First-principles data

dinickel silicide [Pnma], isolated [010] nanowire with a diameter of 0.57 nm, made, 9 atoms per unit cell, composition Ni6Si3, competing magnetic state with local moments up to 0.17 μ_B summing to 0.32 μ_B; DFT (r2SCAN); energy difference E − ENM per 9-atom cell: 0.00 eV